Q: What does r2SCAN give for CsAuS2O8 (space group P-1)?
A: The energy of formation is -1.4 eV/atom.

Q: What does PBEsol give for the rubidium telluride RbTe (space group P-62m) (at 1 GPa) (remark: doubtful: the gap is so narrow that the bands may be inverted)?
A: The mean electron mass is 0.19 m_e.

Q: What does PET-OMAD-S (machine-learned potential) give for Al5SiS4 (space group I4/m)?
A: The lowest optical phonon at the zone centre (negative if imaginary) is 96.57 cm⁻¹.

Task: estimate the HSE06 result for MgZn3S2Se2 (space group Pmm2) (on the lattice of CdZn3S2Se2).
Answer: bulk modulus 57 GPa

Task: estimate the PBEsol result for Ba2CuO3 (space group Immm) (-2.4% uniaxial strain along [010]).
Answer: density of states within about 0.2 eV of the Fermi level 0.118 states/eV per atom, energy relative to the unstrained cell 4.018 meV/atom and uniaxial stress, positive in tension -3.136 GPa

Q: What does LDA give for Mn3Co (space group P63/mmc)?
A: The density of states within about 0.2 eV of the Fermi level is 1.125 states/eV per atom.

Task: estimate the r2SCAN+D3(BJ) result for TeAsBr (space group P3m1).
Answer: volume 29 Å³/atom

Q: What does HSE06 give for intermetallic TiRuPtCu (space group Pmmm) (at 6 GPa)?
A: The volume is 13 Å³/atom.